At the PBEsol level, arsenic incorporated on the oxygen sublattice in m-HfO2 (As relaxed away from the three-coordinate oxygen site, resembling a vacancy–interstitial complex, +1 charge state) shows a shortest As–O distance among the neighbors of As and of its initial site of 2.03 Å, a stretching constant k(As–O) for the nearest O among atoms neighboring As or its starting site of 4.7 eV/Å², an As–O distance for the 2nd nearest O atom among the neighbors of As and of its initial site of 2.43 Å, a spring constant for stretching between arsenic and the 2nd closest oxygen atom adjacent to it or to its initial position of 0.5 eV/Å², a shortest As–Hf distance among the neighbors of As and of its initial site of 2.49 Å and a stretching constant k(As–Hf) for the nearest Hf among atoms neighboring As or its starting site of 11.8 eV/Å².